Simulation summary

With GGA-PBEsol, we obtain for La4InTe2S [I4/mmm] an electronic density of states near the Fermi level (within about 0.2 eV) of 0.458 states/eV per atom.

Calculations on Ga4SbBi3 [P-43m] with GGA-PBEsol yield a calculated electronic band gap of 0.0 eV.

Calculations on CoCu [P-3m1] with PET-OMat-S (machine-learned potential) yield a cell volume per atom of 11 Å³/atom.

With BLYP, we obtain for MnAg3 [Pm-3m] (remark: not the ground state; without LO-TO splitting) a highest Γ-point phonon frequency of 164 cm^-1.

With LDA, we obtain for Pd2TeSeO6 [Cm] (-1% uniaxial strain along [010]) a calculated electronic band gap of 0.7 eV.

Calculations on HgSc4As4Se [R3m] with SCAN yield a hole effective mass m_h* harmonically averaged over directions of 0.604 m0.

With r2SCAN+D3(BJ), we obtain for Cu2SnTe3 [P2_1/m] an electronic density of states near the Fermi level (within about 0.4 eV) of 0.450 states/eV per atom.

With N12, we obtain for MnFeGe2 [P4/mmm] a net spin moment of 0.1 μB per atom.

Calculations on rock salt yttrium phosphide [Fm-3m] with TASK yield an electronic density of states near the Fermi level (within about 0.2 eV) of 0.030 states/eV per atom.

Calculations on Cs2AgRhCl6 [Fm-3m] (on the lattice of Rb2AgRhCl6) with SCAN yield a hole effective mass m_h* harmonically averaged over directions of 3.110 m0.

With r²SCAN, we obtain for HgZn4S2Se3 [R3m] a cell volume per atom of 23 Å³/atom.

With r²SCAN, we obtain for CoAu2Ni3Si6 [P4mm] an electronic density of states near the Fermi level (within about 0.4 eV) of 0.331 states/eV per atom.

Calculations on Ag2Cu2CrTe4 [C2/m] with PET-OMat-S (machine-learned potential) yield a lowest zone-center optical phonon frequency (negative if imaginary) of 39.05 cm^-1.

With GGA-PBEsol, we obtain for Cd2HgZnS4 [Pm] (+3% biaxial strain in the (001) plane) a cell volume per atom of 24 Å³/atom.

With MACE-MPA-0 (machine-learned potential), we obtain for YHfIr2 [P4/mmm] a heat of formation of -0.9 eV/atom.

Calculations on CaSO3 (calcium sulfite) [P2_1/c] with GGA-PBEsol yield a ⟨d_NN⟩ (S site, 3-fold coordination) of 1.543 Å.

With EAM (force field), we obtain for Pt2NiAgAl8 [P2/m] (remark: without LO-TO splitting) a highest Γ-point phonon frequency of 307 cm^-1.

Calculations on YMn2Co2 [I4/mmm] (+1% biaxial strain in the (110) plane) with GGA-PBEsol (remark: doubtful) yield a cell volume per atom of 15 Å³/atom.

With r2SCANh, we obtain for C6H14N4O6 [P21/c] (+1.5% biaxial strain in the (100) plane) a calculated E_g (direct) of 4.451 eV.

Calculations on VNiSi3 [Cmmm] with HSE06 yield a calculated electronic band gap of 0.0 eV.

With r²SCAN, we obtain for Ga2Sb2Te5Se [P1] a cell volume per atom of 34 Å³/atom.

Calculations on Rh4InAl3 [P4/mmm] with r²SCAN yield an electronic density of states near the Fermi level (within about 0.2 eV) of 0.327 states/eV per atom.

With HSE06, we obtain for Rb2AuCuSe2 [C2/m] a calculated E_g (direct) of 2.384 eV.

With rVV10+SOC, we obtain for SrGe2Te3 [P-3m1] a calculated E_g (direct) of 1.025 eV.